Computed values

HSE06 hybrid DFT predicts that Mo6HgS8 Chevrel phase has a computed bandgap energy of 0.00 eV.
HSE06 hybrid DFT gives Pu2LiBr6 [P-31m, No. 162] a computed bandgap energy of 0.26 eV.
HSE06 hybrid DFT predicts that MgCaSi2P4 [I-4, No. 82] has a computed bandgap energy of 1.95 eV.
HSE06 hybrid DFT gives IrSb2O6 [P42/mnm] a computed bandgap energy of 0.00 eV.